Simulation summary

According to LAK on r²SCAN geometries, an O atom (bonded to 3 In; 3.78 Å from the defect) at interstitial H (charge -1; as a hydroxyl; nearest metals In at 2.6 Å, In at 2.8 Å, In at 2.8 Å, In at 2.8 Å and In at 2.8 Å) in amorphous In-Zn oxide (In:Zn = 5:1) (remark: such values missed their lab check; a learned potential made the glass; it may ionize in a larger cell; metals trap two of the electrons, and in HSE06 such forms are almost never as stable as charge +1; includes a lasting rearrangement of the glass) has a quadrupole coupling C_Q of ¹⁷O of 4.52 MHz.